[optB88-vdW//rev-vdW-DF2] SiFCH3* dissociation to SiCH3* + F* on Si-terminated RhSi(011), a MnP-type structure indexed with b < a < c (remark: not checked against measurements): ΔE_rxn (species adsorbed separately) = 0.03 eV
[ωB97M-V/C-PCM//B3LYP-D4] H3O⁺-assisted cleavage of the Si–O bond by H3PO4 in water for the Si(OH)2F-OSi(OH)3 cluster model of SiO2, associative route in 1 M pre-associated etchant with 3 extra explicit solvent waters, an alternative to the lowest-lying route located (remark: this method missed its lab check): largest free energy barrier at 25 °C measured from the reactants or any preceding minimum = 62.0 kJ/mol
[r2SCAN+rVV10 on rescaled rev-vdW-DF2 geometries] nitrogen interstitial in the subsurface region of W(110), 3 N* per cell, areal density 5.3 nm⁻², weakest-binding one moved to its minimum-energy site in the first 2.15 Å under the surface, other N* staying adsorbed (remark: the same calculation in rev-vdW-DF2 missed its lab check on pure metals): energy with respect to surface-adsorbed N = 2.03 eV
[r2SCAN-D4//ωB97X-D3(BJ)] gas-phase dissociation CH2(SiMe3)2 → (CH3)3SiCHSi(CH3)3 + H, parent molecule: bis(trimethylsilyl)methane (remark: not checked against measurements): BDE at 0 K = 3.97 eV
[DFT (r2SCAN)] amorphous 4:2:3 indium-gallium-zinc oxide, In atom (bonded to 5 O; 3.80 Å from the defect) at an O vacancy (charge +2; the missing O was bonded to 1 In, 1 Ga and 2 Zn; nearest metals Zn at 2.1 Å, In at 2.5 Å, Ga at 2.6 Å, Zn at 2.7 Å and Zn at 3.5 Å) (remark: not checked against measurements; a learned potential made the glass; includes a lasting rearrangement of the glass; without the cell's charged background, about 0.2 eV higher per unit of positive charge; with the core hole its sign may differ): initial-state ΔBE(In 1s) vs. the In mean in the defect-free film = 0.06 eV, initial-state In 1s core-level binding energy shift relative to the same atom in the defect-free structure = 0.18 eV
[rev-vdW-DF2] adsorbate-free Si(001)-(2x1), band of the symmetric B-H stretch of BH2 bonded to two Ge (one mode per cell) at the reacting site after the step BH3(g) → BH2* + H* (at the two atoms of one dimer (bare Ge and bare Ge)), slab model with a cell area of 2.4 nm² (remark: the product may have lower forms): harm. freq. = 2456 1/cm
[RPBE//rev-vdW-DF2] elementary step NH2* → NH* + H* on NH-precovered Ru(0001) (5.9 NH/nm²), periodic surface cell of 1.02 square nanometres (remark: not checked against measurements; the layer rearranges into a lower form than its reference): ΔE_rxn (species adsorbed separately) = -0.34 eV
[optB88-vdW//r2SCAN+rVV10] a-SiO2 (4.1 OH/nm²), tetrakis(ethylmethylamido)hafnium adsorbed on a full inhibitor layer of (dimethylamino)trimethylsilane (bound by SiMe3(NMe2) + H* → SiC3H9* + C2H7N; 2.8 per nm²), 1.45 nm² periodic slab model (remark: not checked against measurements; one patch of a glass that a learned potential made; the slab has a lower form): E_ads of the molecule (negative = bound) = -1.07 eV
[DFT (r2SCAN)] monoclinic HfO2 (space group #14), interstitial Mo (Mo_i), spin magnetic moments of 1 and 2 μB in charge states +3 and +2, respectively, metastable in charge state +3 (remark: such barriers missed their lab check, and real ones can be far lower): Eb,n (classical, CC diagram, q = +3 before capture) = 1.01 eV, ΔEb for e⁻ capture (Marcus), initial charge state +3 = 0.93 eV
[HSE06 on r2SCAN geometries] low-density amorphous InGaZnO4 (4.75 g/cm³), O atom (bonded to 1 In and 2 Zn; 3.92 Å from the defect) at an O vacancy holding two H (charge +2; as one H on metal and a hydroxyl; the missing O was bonded to 2 In and 1 Ga; nearest metals Ga at 1.7 Å, In at 2.0 Å, In at 2.3 Å, In at 3.6 Å and Zn at 4.6 Å) (remark: such values missed their lab check; a learned potential made the glass): ¹⁷O quadrupole coupling constant (C_Q) = 4.77 MHz
[HSE06 on r2SCAN geometries] amorphous 1:3:2 indium-gallium-zinc oxide, O atom (bonded to 2 In, 1 Ga and 1 Zn at 1.85 to 2.41 Å), sample 5, generated by quenching, no defect introduced (remark: such values missed their lab check; a learned potential made the glass): ¹⁷O quadrupole coupling constant (C_Q) = 2.80 MHz
[transition-state theory with Eckart tunneling on CCSD(T)//ωB97X-D3(BJ)] the gas-phase ligand exchange AlH(CH3)2 + SiH2I2 → AlH(CH3)I + SiH2ICH3 (remark: not checked against measurements; its basis overbinds saddles with such heavy atoms, so the barrier is probably too low): log10 k_HPL at 100 °C (k in cm³/molecule/s) = -27.1, log10 k_HPL at 200 °C (k in cm³/molecule/s) = -24.6, log10 k_HPL at 300 °C (k in cm³/molecule/s) = -22.9, log10 k_HPL at 400 °C (k in cm³/molecule/s) = -21.7
[r2SCAN+rVV10] P42/nmc-phase ZrO2 whose cation sites are 12.5% Gd and whose anion sites are 6.25% F, 0 GPa, Zr28Gd4O60F4 quasirandom supercell, single configuration: density = 6.334 g cm⁻³, effective infrared-active mode frequency = 221 1/cm
[r2SCAN+rVV10] initially bare Al(100), after adsorbing 6.3 O per nm², 1.27 nm² cell (remark: a rebuilt layer, which a real surface needn't reach): pre-modification mean Bader charge of surface Al that becomes bonded to 1 added O = 0.00 e, average Bader charge on surface Al atoms with 1 added O, after surface modification = 0.61 e, ⟨d(Al–Al)⟩ of the intact back bonds before modification for surface Al bonded to 1 of the added O atoms = 2.839 Å, mean interatomic distance along intact Al–Al back bonds in the modified surface, for surface Al binding 1 added O = 2.987 Å
[r2SCAN ΔSCF on r2SCAN+rVV10 geometries] bare Ta(110) surface, C atom (in C2H5O; bonded to 2 H, O and C) of reacted EtOH (split into C2H5O (on Ta) and H (on Ta)), surface coverage 0.81 nm⁻² (remark: other products may be lower): C 1s core-level binding energy (CLBE, Fermi-level reference, aligned to one measured peak) = 286.35 eV
[DFT (r2SCAN)] amorphous In-Ga-Zn oxide (In:Ga:Zn = 1:3:6), O atom (bonded to 1 Ga and 2 Zn; 3.62 Å from the defect) at interstitial H (charge -1; as a hydroxyl; nearest metals Zn at 2.3 Å, Zn at 2.4 Å, Ga at 2.4 Å, Zn at 2.7 Å and Zn at 2.9 Å) (remark: such values missed their lab check; a learned potential made the glass; metals trap two of the electrons, and in HSE06 such forms are almost never as stable as charge +1): ¹⁷O quadrupole coupling constant (C_Q) = 5.62 MHz, asymmetry ηQ of the quadrupole coupling tensor = 0.38
[PBEsol ΔSCF on r2SCAN+rVV10 geometries] bare (0001) surface of α-Al2O3, surface Al atom (bonded to 3 O, and to Cl of the adsorbate; 0.3 Å above the adsorbate-free surface's top heavy atom) beside intact adsorbed MoOCl4, surface coverage 0.73 nm⁻² (remark: its lab check passed, but had no case like this; partly dissociated, with a bond stretched by over 18%; a bond of the surface opens): Al 2p3/2 core-level shift with respect to the substrate line = 0.12 eV
[r2SCAN+rVV10] Pbcn SnO2 (001) slab model (α-PbO2 prototype, 5 cation layers, no substrate), indices based on a 4.7 × 5.7 × 5.2 Å unit cell, bare surfaces (remark: not checked against measurements): mean cation–O bond length for 2-coordinate O at the surface = 1.99 Å, average Bader charge on surface O atoms bonded to 2 cations = -1.20 e, mean cation–O bond length for 3-coordinate O at the surface = 2.13 Å, average Bader charge on surface O atoms bonded to 3 cations = -1.26 e
[harmonic transition-state theory on r2SCAN+rVV10//rev-vdW-DF2] adsorbed MoO(OH) + adsorbed H → adsorbed MoO + adsorbed H2O on Si-terminated Mo5Si3(110) (remark: the same calculation in rev-vdW-DF2 missed its lab check on barriers; the saddle is only one stage's, and another may be higher; a lower path, on which other bonds change too, may exist; DFT didn't follow the whole path): log10 of the forward reaction rate per site in s⁻¹ at unit coverages and 200 °C = -8.8, log10 of the forward reaction rate per site in s⁻¹ at unit coverages and 300 °C = -5.1, log10 of the forward reaction rate per site in s⁻¹ at unit coverages and 400 °C = -2.5, log10 of the backward rate constant in site⁻¹ s⁻¹ at 300 °C and unit coverages = 7.4
[PBE0-D3(BJ)/SMD//B3LYP-D4] Si–F bond breaking by HF-assisted water attack on the Si(OSiH3)(OH)2–F cluster model of fluorinated SiO2 in aqueous media, 3 additional explicit water molecules, 1 M etchant, associative mechanism (remark: this method missed its lab check): largest free energy barrier at 25 °C measured from the reactants or any preceding minimum = 75.8 kJ/mol, log10(k_Eyring/s⁻¹) per bond at 25 °C with 1 mol/L etchant = -0.5
[LAK on r2SCAN geometries] a-In-Ga-O (cation ratio In:Ga = 1:5), Ga atom (bonded to 4 O; 3.79 Å from the defect) at an O vacancy holding one H (charge +1; as H on metal; the missing O was bonded to 1 In and 2 Ga; nearest metals Ga at 1.8 Å, In at 2.2 Å, Ga at 2.3 Å, Ga at 3.4 Å and Ga at 3.7 Å) (remark: such values missed their lab check; a learned potential made the glass): ⁷¹Ga NMR quadrupolar coupling parameter C_Q = -21.9 MHz
[ωB97M-V//PBE0-D3(BJ)] gas-phase reaction CH3CH(CH3)NCHCHNC(CH2)CH3 → CH3C(CH2)NCHCHNH + CH3CHCH2 (remark: not checked against measurements): molar enthalpy of reaction at 298 K = 93.0 kJ/mol
[r2SCAN + spin-orbit coupling] Pt5Bi8I3 (space group #12), r²SCAN geometry, b < c < a setting (remark: without dispersion, so weakly bound layers or chains may lie too far apart): resistivity-mean free path product ρλ in the constant-λ approximation (from the orientationally averaged conductivity) = 57.6 ×10⁻¹⁶ Ω m²
[PBEsol on r2SCAN+rVV10 geometries] Sc in place of Hf at the 180° domain wall on (100) in polar orthorhombic (Pca21) Hf0.5Zr0.5O2, with the tetragonal pattern reversed and the polar layers in register, cations ordered in planes that alternate along c, charge -1, defect at (0, 0, 0) of the non-polar parent's cell, one defect per 51 Å² of wall, wall moving with oxygen crossing the cation plane (remark: not checked against measurements; uncorrected for its images' field, which can attract the wall): energy barrier for the DW to step through the point defect, easy direction of motion = 0.029 eV, Ea for the wall step through the defect, harder direction = 0.177 eV, overall migration barrier of the domain wall past the defect in the easier direction = 0.187 eV, overall energy barrier for the domain wall to pass the defect, harder direction = 0.220 eV